Simulation summary

At the ωB97M-V/SMD//B3LYP-D4 level, the aqueous reaction SiF3-OH + H3PO4 (Si-O bond cleavage) (with 3 extra explicit water molecules and 1 M etchant, via an associative route) (remark: this method missed its lab check; no saddle was found, so a constrained structure stands in for it) shows a G(TS3, Si-O breaking) − ΣG(isolated reactants) at 25 °C of 42.0 kJ mol⁻¹.
According to r²SCAN+rVV10, the reaction O-H* + GeCl4 → O-GeCl3* + HCl (first ligand exchange) on monoclinic HfO2(-111) hydroxylated to 2.3 terminal OH/nm² and 2.3 bridging OH/nm² (simulation box cross-sectional area: 1.31 nm2) has a ΔE_ZPE for reactant adsorption before reaction of 0.04 eV.
According to r²SCAN+rVV10, a single adatom of W on Cu(100) with one quarter of its top-layer sites taken by Au (remark: this method missed its lab check on metal adatoms; a lower site may have been missed; functionals disagree on its spin; the added element's arrangement is assumed; one such structure, met by chance) has an E_ads (free-atom reference) after it has entered or rearranged the surface of -5.064 eV.
According to ωB97M-V//r²SCAN+rVV10, SiH3(NiPr2) adsorbate on a clean GaAs(110) substrate (coverage 0.74 × 10¹⁴ cm⁻², molecular state) (remark: the same calculation in r2SCAN+rVV10 missed its lab check) has an adsorption energy, negative when adsorption is favourable of -0.86 eV.